Computed values

compound; system; functional; remark; result
the aqueous reaction H2SO4 + Ta(O)(OH)2(OTa(O)(OH)2) → Ta(O)(OH)2(OS(O)2(OH)) + Ta(O)(OH)3; undissociated molecules at 1 mol/L in pure water, no explicit solvent; r2SCAN-D4/SMD//B3LYP-D4; checked against only a few measurements; free energy of reaction ΔGr (T = 25 °C) -9.9 kJ mol⁻¹
H2O2 + Ge(OH)2(SiH3)2 → Ge(OH)2(OOH)(SiH3) + SiH4 (in water); undissociated solutes at 1 mol L⁻¹ in pure water, no explicit solvent molecules; ωB97M-V/C-PCM//B3LYP-D4; checked against only a few measurements; free energy of reaction ΔGr (T = 25 °C) -33.3 kJ mol⁻¹
aqueous reaction Si(OH)(NH2)2(N(SiH3)2) + H3PO4 → Si(OH)(NH2)2(OP(O)(OH)2) + SiH3(NHSiH3); undissociated solutes at 1 mol L⁻¹ in pure water, no explicit solvent molecules; ωB97M-V/SMD//B3LYP-D4; checked against only a few measurements; "free energy of reaction ΔGr (T = 25 °C) -62.6 kJ mol⁻¹; electronic energy of reaction -65.4 kJ mol⁻¹"
Si(OH)2(CH3)(OSiH3) + H2O → Si(OH)3(CH3) + SiH3(OH) (in water); undissociated solutes at 1 mol L⁻¹ in pure water, no explicit solvent molecules; DLPNO-CCSD(T)/CBS//B3LYP-D4 plus ωB97M-V/SMD solvation; checked against only a few measurements; free energy of reaction ΔGr (T = 25 °C) 6.9 kJ mol⁻¹